Compound & Case & Functional & Remark & Result \\
\hline
gas-phase reaction Al(CH3CH(CH3)O)(CH3)2 + HOSiH2OSiH2OH → Al(OSiH2OSiH2OH)(CH3CH(CH3)O)(CH3) + CH4 & second reactant: a molecular model of a pair of neighbouring silanols; surface modeled: silica & ωB97M-V//ωB97X-D3(BJ) & - & Eckart transmission coefficient for the highest-energy transition state at 100 °C 1; Eckart transmission coefficient for the highest-energy transition state at 200 °C 1; Eckart transmission coefficient for the highest-energy transition state at 300 °C 1; Eckart transmission coefficient for the highest-energy transition state at 400 °C 1 \\
the gas-phase protolysis Si(CH3)3(N(CH3)2) + HI → SiI(CH3)3 + HN(CH3)2 & - & ωB97M-V//ωB97X-D3(BJ) & - & Eckart transmission coefficient for the highest-energy transition state at 100 °C 1; Eckart transmission coefficient for the highest-energy transition state at 200 °C 1; Eckart transmission coefficient for the highest-energy transition state at 300 °C 1; Eckart transmission coefficient for the highest-energy transition state at 400 °C 1 \\
gas-phase reaction MoO2Br2 + Si(OH)(OSiH3)3 → MoO2(OH)Br + SiBr(OSiH3)3 & second reactant: a molecular model of a lone silanol; surface modeled: silica & ωB97M-V//ωB97X-D3(BJ) & - & Eckart transmission coefficient for the highest-energy transition state at 100 °C 1; Eckart transmission coefficient for the highest-energy transition state at 200 °C 1; Eckart transmission coefficient for the highest-energy transition state at 300 °C 1; Eckart transmission coefficient for the highest-energy transition state at 400 °C 1 \\
the gas-phase ligand exchange CrO2Cl2 + BH3 → CrH(O)2Cl + BH2Cl & - & ωB97M-V//ωB97X-D3(BJ) & - & Eckart transmission coefficient for the highest-energy transition state at 100 °C 1; Eckart transmission coefficient for the highest-energy transition state at 200 °C 1; Eckart transmission coefficient for the highest-energy transition state at 300 °C 1; Eckart transmission coefficient for the highest-energy transition state at 400 °C 1 \\
gas-phase silylation Mo(CH2CHCH2)Cp(CO)2 + SiH4 → Mo(SiH3)Cp(CO)2 + CH3CHCH2 & - & ωB97M-V//ωB97X-D3(BJ) & - & Eckart transmission coefficient for the highest-energy transition state at 100 °C 1.4; Eckart transmission coefficient for the highest-energy transition state at 200 °C 1.2; Eckart transmission coefficient for the highest-energy transition state at 300 °C 1.2; Eckart transmission coefficient for the highest-energy transition state at 400 °C 1.1 \\
reaction HfI4(g) + SiH4(g) → Hf(SiH3)I3(g) + HI(g) & - & ωB97M-V//ωB97X-D3(BJ) & - & Eckart transmission coefficient for the highest-energy transition state at 100 °C 1.2; Eckart transmission coefficient for the highest-energy transition state at 200 °C 1.1; Eckart transmission coefficient for the highest-energy transition state at 300 °C 1.1; Eckart transmission coefficient for the highest-energy transition state at 400 °C 1.1 \\
gas-phase conversion of Zn(CH3)2 to Zn(NH2NH)(CH3) via protonolysis by N2H4 with release of CH4 & - & ωB97M-V//ωB97X-D3(BJ) & - & Eckart transmission coefficient for the highest-energy transition state at 100 °C 7.6; Eckart transmission coefficient for the highest-energy transition state at 200 °C 3; Eckart transmission coefficient for the highest-energy transition state at 300 °C 2; Eckart transmission coefficient for the highest-energy transition state at 400 °C 1.6 \\
gas-phase conversion of Co(CH2CHCH2)(CO)3 to CoCl(CO)3 via protonolysis by HCl with release of CH3CHCH2 & - & ωB97M-V//ωB97X-D3(BJ) & - & Eckart transmission coefficient κ at 100 °C (highest TS, triplet pathway) 1.1; Eckart transmission coefficient κ at 200 °C (highest TS, triplet pathway) 1.1; Eckart transmission coefficient κ at 300 °C (highest TS, triplet pathway) 1; Eckart transmission coefficient κ at 400 °C (highest TS, triplet pathway) 1 \\
gas-phase ligand exchange between GeCl4 and SiH2I2 to form GeCl3I and SiH2ClI & - & ωB97M-V//ωB97X-D3(BJ) & - & Eckart transmission coefficient for the highest-energy transition state at 100 °C 1; Eckart transmission coefficient for the highest-energy transition state at 200 °C 1; Eckart transmission coefficient for the highest-energy transition state at 300 °C 1; Eckart transmission coefficient for the highest-energy transition state at 400 °C 1 \\
the gas-phase reaction RuCp2 + Si(OH)(NH2)3 → Ru(OSi(NH2)3)Cp + CpH & second reactant: a molecular model of a silanol on nitride; surface modeled: silicon nitride & ωB97M-V//ωB97X-D3(BJ) & another of the model's groups binds in the highest saddle, which may lie too low & Eckart transmission coefficient for the highest-energy transition state at 100 °C 1; Eckart transmission coefficient for the highest-energy transition state at 200 °C 1; Eckart transmission coefficient for the highest-energy transition state at 300 °C 1; Eckart transmission coefficient for the highest-energy transition state at 400 °C 1 \\
reaction BBr3(g) + Si2H6(g) → BBr2SiH3(g) + SiH3Br(g) & - & ωB97M-V//ωB97X-D3(BJ) & - & Eckart transmission coefficient for the highest-energy transition state at 100 °C 1; Eckart transmission coefficient for the highest-energy transition state at 200 °C 1; Eckart transmission coefficient for the highest-energy transition state at 300 °C 1; Eckart transmission coefficient for the highest-energy transition state at 400 °C 1 \\
reaction Zn(C2H5)2(g) + Si2H6(g) → Zn(C2H5)(SiH3)(g) + SiH3CH2CH3(g) & - & ωB97M-V//ωB97X-D3(BJ) & - & Eckart transmission coefficient for the highest-energy transition state at 100 °C 1; Eckart transmission coefficient for the highest-energy transition state at 200 °C 1; Eckart transmission coefficient for the highest-energy transition state at 300 °C 1; Eckart transmission coefficient for the highest-energy transition state at 400 °C 1 \\
gas-phase ligand exchange between IrF6 and TiCl4 to form IrClF5 and TiCl3F & - & ωB97M-V//ωB97X-D3(BJ) & - & Eckart transmission coefficient for the highest-energy transition state at 100 °C 1; Eckart transmission coefficient for the highest-energy transition state at 200 °C 1; Eckart transmission coefficient for the highest-energy transition state at 300 °C 1; Eckart transmission coefficient for the highest-energy transition state at 400 °C 1 \\
gas-phase ligand exchange between MoF6 and Al(CH3)3 to form Mo(CH3)F5 and Al(CH3)2F & - & ωB97M-V//ωB97X-D3(BJ) & - & Eckart transmission coefficient for the highest-energy transition state at 100 °C 1; Eckart transmission coefficient for the highest-energy transition state at 200 °C 1; Eckart transmission coefficient for the highest-energy transition state at 300 °C 1; Eckart transmission coefficient for the highest-energy transition state at 400 °C 1 \\
gas-phase oxidative-addition pathway from RhCl(CO) + HI to RhHClI(CO) & - & ωB97M-V//ωB97X-D3(BJ) & - & Eckart tunneling correction factor for the highest transition state on the singlet pathway at 100 °C 1; Eckart tunneling correction factor for the highest transition state on the singlet pathway at 200 °C 1; Eckart tunneling correction factor for the highest transition state on the singlet pathway at 300 °C 1; Eckart tunneling correction factor for the highest transition state on the singlet pathway at 400 °C 1 \\
Ti(N(CH3)2)4 + SiH4 → Ti(N(CH3)2)3(SiH3) + HN(CH3)2 (silylation, gas phase) & - & ωB97M-V//ωB97X-D3(BJ) & - & Eckart transmission coefficient for the highest-energy transition state at 100 °C 1; Eckart transmission coefficient for the highest-energy transition state at 200 °C 1; Eckart transmission coefficient for the highest-energy transition state at 300 °C 1; Eckart transmission coefficient for the highest-energy transition state at 400 °C 1 \\
gas-phase reaction HF + SiH(OSiH3)3 → H2 + SiF(OSiH3)3 & second reactant: a molecular model of a hydride; surface modeled: silica & ωB97M-V//ωB97X-D3(BJ) & - & Eckart transmission coefficient for the highest-energy transition state at 100 °C 1.9; Eckart transmission coefficient for the highest-energy transition state at 200 °C 1.4; Eckart transmission coefficient for the highest-energy transition state at 300 °C 1.3; Eckart transmission coefficient for the highest-energy transition state at 400 °C 1.2 \\
gas-phase ligand exchange Ir(acac)(CO)2 + Al(CH3)3 → Ir(CH3)(CO)2 + Al(acac)(CH3)2 & acac: acetylacetonate & ωB97M-V//ωB97X-D3(BJ) & - & Eckart transmission coefficient for the highest-energy transition state at 100 °C 1; Eckart transmission coefficient for the highest-energy transition state at 200 °C 1; Eckart transmission coefficient for the highest-energy transition state at 300 °C 1; Eckart transmission coefficient for the highest-energy transition state at 400 °C 1 \\
gas-phase ligand exchange Ru(C2H5)Cp(CO)2 + SiH2Cl2 → RuHCp(CO)2 + SiHCl2CH2CH3 & - & ωB97M-V//ωB97X-D3(BJ) & - & Eckart transmission coefficient for the highest-energy transition state at 100 °C 1; Eckart transmission coefficient for the highest-energy transition state at 200 °C 1; Eckart transmission coefficient for the highest-energy transition state at 300 °C 1; Eckart transmission coefficient for the highest-energy transition state at 400 °C 1 \\
gas-phase ligand exchange between TaBr5 and SiH2Cl2 to form TaBr4Cl and SiH2BrCl & - & ωB97M-V//ωB97X-D3(BJ) & - & Eckart transmission coefficient for the highest-energy transition state at 100 °C 1; Eckart transmission coefficient for the highest-energy transition state at 200 °C 1; Eckart transmission coefficient for the highest-energy transition state at 300 °C 1; Eckart transmission coefficient for the highest-energy transition state at 400 °C 1 \\
the gas-phase ligand exchange Pt(CH3)3Cp + AlH3 → PtH(CH3)3 + AlH2Cp & - & ωB97M-V//ωB97X-D3(BJ) & - & Eckart transmission coefficient for the highest-energy transition state at 100 °C 1; Eckart transmission coefficient for the highest-energy transition state at 200 °C 1; Eckart transmission coefficient for the highest-energy transition state at 300 °C 1; Eckart transmission coefficient for the highest-energy transition state at 400 °C 1 \\
gas-phase reaction between RhCl(CO)2 and SiF2 yielding the insertion product Rh(SiClF2)(CO)2 & - & ωB97M-V//ωB97X-D3(BJ) & - & Eckart transmission coefficient for the highest-energy transition state at 100 °C 1; Eckart transmission coefficient for the highest-energy transition state at 200 °C 1; Eckart transmission coefficient for the highest-energy transition state at 300 °C 1; Eckart transmission coefficient for the highest-energy transition state at 400 °C 1 \\
gas-phase oxidative-addition pathway from Ir(CH2CHCH2)(CO)3 + H2O to IrH(CH2CHCH2)(OH)(CO)3 & - & ωB97M-V//ωB97X-D3(BJ) & - & Eckart transmission coefficient for the highest-energy transition state at 100 °C 5.2; Eckart transmission coefficient for the highest-energy transition state at 200 °C 2.5; Eckart transmission coefficient for the highest-energy transition state at 300 °C 1.8; Eckart transmission coefficient for the highest-energy transition state at 400 °C 1.5 \\
the gas-phase ligand exchange Si(CH3)4 + Si2H6 → SiH(CH3)3 + CH3SiH2SiH3 & - & ωB97M-V//ωB97X-D3(BJ) & - & Eckart transmission coefficient for the highest-energy transition state at 100 °C 1.1; Eckart transmission coefficient for the highest-energy transition state at 200 °C 1.1; Eckart transmission coefficient for the highest-energy transition state at 300 °C 1.1; Eckart transmission coefficient for the highest-energy transition state at 400 °C 1 \\